Simulation summary

crystal; space group; functional; mismatch between the occupied Pd d states and those of Cu [eV]
HgInMgPd₃; P4/nmm; r2SCAN; 0.08
Pd2HgIn; Fm-3m; r2SCAN; 0.09
Heusler Pd2ZrAl; Fm-3m; r2SCAN; 0.55
MgPd₂Sb; Fm3̄m; r2SCAN; 0.28
MgPbPd₂; Fm3̄m; r2SCAN; 0.16